DFT results

Calculations on ordered Bi2Se1.5STe0.5 (Cm, #8) with PBE+D3 yield a mixing energy relative to Bi4Se5Te and Bi4S5Te in the C2/m structure of 3.374 meV atom⁻¹. Calculations on Bi4SeS4Te (Cm) with LDA (remark: doubtful: it includes the strain energy of another functional's geometry) yield a mixing energy relative to Bi4Se5Te and Bi4S5Te in the C2/m structure of 3.367 meV atom⁻¹.